{"compound": "SeI₂ (selenium(II) iodide)", "space_group": "P4₂/mnm, no. 136", "method": "rSCAN", "directionally averaged hole effective mass (harmonic mean) [m0]": 1.327}
{"compound": "KScPb₂O₆", "space_group": "Amm2, no. 38", "system": "on the lattice of KScTi2O6", "method": "LDA", "remark": "doubtful", "directionally averaged hole effective mass (harmonic mean) [m0]": 1.435}
{"compound": "Cs₂Pb₂Br₃I₃", "space_group": "Pmm2, no. 25", "method": "PBE", "directionally averaged hole effective mass (harmonic mean) [m0]": 0.196}
{"compound": "WMoSSe₃", "space_group": "Cm, no. 8", "system": "-2.4% biaxial strain in the (100) plane, other dimensions held", "method": "GFN1-xTB (tight binding)", "directionally averaged hole effective mass (harmonic mean) [m0]": 1.460}
{"compound": "WSSe", "system": "atomically thin sheet", "method": "vdW-DF-C09", "directionally averaged hole effective mass (harmonic mean) [m0]": 0.475}